Crystal  Symmetry  System  Functional  Remark  Result
amorphous Si3N4 with 4.3 NH2 and 4.3 NH per nm²  -  reaction [C6H5S]* + MoCl5 → Cl* + [C6H5S]MoCl4 at a full inhibitor layer of benzenethiol (bound by PhSH + NH2* → C6H5S* + NH3; 3.4 per nm²), less one molecule per cell,, 1.16 nm² cell, gas at 10 Pa  transition-state theory on r2SCAN+rVV10  not checked against measurements; from a constrained structure, not a true saddle; its edge-sharing tetrahedra may be unusually reactive; one patch of a glass that a learned potential made; the slab has a lower form; with estimated vibrations  log10(ν / s⁻¹) of the reaction out of the adsorbed state at 400 °C 13.2; log10 of the rate constant from the adsorbed state in s⁻¹ at 400 °C -3.7
gas-phase protolysis Ir(MeCp)(cod) + HCOOH → Ir(HCOO)(cod) + MeCpH  -  MeCpH: 1-methylcyclopentadiene, cod: 1,5-cyclooctadiene  transition-state theory with Eckart tunneling on ωB97M-V//ωB97X-D3(BJ)  this method missed its lab check on rates; part of the path wasn't followed, so the barrier may be higher  log10 of the per-collision reaction probability at 100 °C in the high-pressure limit -21.9; log10 of the per-collision reaction probability at 200 °C in the high-pressure limit -18.6; log10 of the per-collision reaction probability at 300 °C in the high-pressure limit -16.4; log10 of the per-collision reaction probability at 400 °C in the high-pressure limit -14.8
BOC(CH$_3$)(CHC(CH$_3$)(O)) adsorbed on the Ir (211) facet  -  -  optB88-vdW//rev-vdW-DF2  the same calculation in rev-vdW-DF2 missed its lab check  E$_f$ (vs. BH$_3$(g), H$_2$O(g), CH$_4$(g), H$_2$(g)) 0.91 eV
InP  F-43m  coherent twin boundary on (111), a rotation twin, repeated every 34 Å  HSE06 on r2SCAN geometries  not checked against measurements  theoretical band gap of the perfect crystal 1.350 eV